When c-Si (Fd-3m) at a substitutional Ti doping level of 7.7×10²⁰ cm⁻³ (atomic fraction 1.56%) (periodic array of neutral dopants, at the undoped r2SCAN lattice, no spin-orbit coupling) is calculated with r2SCAN (remark: not checked against measurements), the mean energy of the Ti d level in the valence band (above the valence band edge) is -0.53 eV, the bottom of the Ti d level in the valence band (above the valence band edge) is -0.93 eV, the top of the Ti d level in the valence band (above the valence band edge) is -0.29 eV, the filling of the Ti d level in the valence band is 100 % and the share on Ti of the Ti d level in the valence band is 30 %.